Computed values

With DFT-PBEsol, we obtain for a (110)-oriented surface of tetrataenite (FeNi) (8.9 Å film) (remark: doubtful: it includes the strain energy of another functional's geometry) an E_surf of 2.75 J/m^2.

Calculations on a (010)-oriented surface of WTa (space group #10) (6.8 Å film) with rev-vdW-DF2 (remark: doubtful: it includes the strain energy of another functional's geometry) yield an E_surf of 3.23 J/m^2.

Calculations on a (010)-oriented surface of Zn₃MgS₃Se (space group #8) (5.8 Å film) with PBE+D3 (remark: doubtful: it includes the strain energy of another functional's geometry) yield an E_surf of 0.69 J/m^2.

Calculations on the (010) surface of LaAu (space group Cmcm) (17.0 Å film) with revPBE yield an E_surf of 0.86 J/m^2.

Calculations on a (001)-oriented surface of hafnium titanate (space group #13) (10.2 Å film) with PET-MAD-S 1.6 (machine-learned potential) yield an E_surf of 1.31 J/m^2.

Calculations on a (112̄0)-oriented surface of ZnCdSeTe (space group #160) (19.7 Å film) with DFT-PBE yield an E_surf of 0.25 J/m^2.

Calculations on a (110)-oriented surface of Au₄Cr (space group #87) (13.8 Å film) with MACE-MPA-0 (machine-learned potential) yield an E_surf of 0.97 J/m^2.

Calculations on a (100)-oriented surface of manganese monophosphide (space group #62) (7.7 Å film) with SevenNet-l3i5 (machine-learned potential) yield an E_surf of 2.34 J/m^2.

With DFT-PBEsol, we obtain for a (010)-oriented surface of Al₄AsSb₃ (space group #8) (6.4 Å film) an E_surf of 0.67 J/m^2.

Calculations on a (100)-oriented surface of Al₂Ga₃As₅ (space group #44) (8.1 Å film) with SCAN (remark: doubtful: it includes the strain energy of another functional's geometry) yield an E_surf of 0.78 J/m^2.

Calculations on a (112̄0)-oriented surface of SnMgAs₂ (space group #160) (8.6 Å film) with revPBE (remark: doubtful: it includes the strain energy of another functional's geometry) yield an E_surf of 0.41 J/m^2.

With DFT-r2SCAN, we obtain for the (110) surface of ZnO (space group P42/mnm) (9.8 Å film) an E_surf of 1.13 J/m^2.

Calculations on a (100)-oriented surface of PdPtGe₂ (space group #31) (5.5 Å film) with DFT-PBEsol yield an E_surf of 1.38 J/m^2.

Calculations on a (112̄0)-oriented surface of NbTaCN (space group #160) (4.7 Å film) with SevenNet-l3i5 (machine-learned potential) yield an E_surf of 2.49 J/m^2.

With PET-OMAD-S (machine-learned potential), we obtain for a (112̄0)-oriented surface of SnCuAuAg (space group #156) (4.2 Å film) an E_surf of 0.87 J/m^2.

With DFT-PBEsol, we obtain for the (10-11) surface of Pt2Cu3 (space group R-3m) (9.2 Å film) an E_surf of 2.05 J/m^2.

With DFT-PBE, we obtain for a (010)-oriented surface of NiCoFe (space group #44) (5.3 Å film) (remark: doubtful: it includes the strain energy of another functional's geometry) an E_surf of 2.75 J/m^2.

With DFT-PBEsol, we obtain for a (010)-oriented surface of NiIrGeSi (space group #26) (5.9 Å film) an E_surf of 2.77 J/m^2.

With DFT-PBEsol, we obtain for a (010)-oriented surface of Ni₂GeSi (space group #11) (5.0 Å film) an E_surf of 1.85 J/m^2.

Calculations on a (100)-oriented surface of pyrite palladium diselenide (9.3 Å film) with DFT-PBEsol yield an E_surf of 0.35 J/m^2.

Calculations on the (10-10) surface of PtTe2 (space group P-3m1) (14.0 Å film) with DFT-PBE (remark: doubtful: it includes the strain energy of another functional's geometry) yield an E_surf of 0.50 J/m^2.

As measured, NbC (Fm-3m) has a mean surface energy of 2.35 J/m². Calculations on the (001) surface of rock-salt NbC (space group Fm-3m) (4.4 Å film) with DFT-PBEsol yield an E_surf of 1.81 J/m^2.

With DFT-PBEsol, we obtain for the (010) surface of PtPdSi2 (space group Pmn21) (11.1 Å film) an E_surf of 1.79 J/m^2.

With DFT-r2SCAN, we obtain for the (100) surface of TiW (space group Cmmm) (9.4 Å film) an E_surf of 2.82 J/m^2.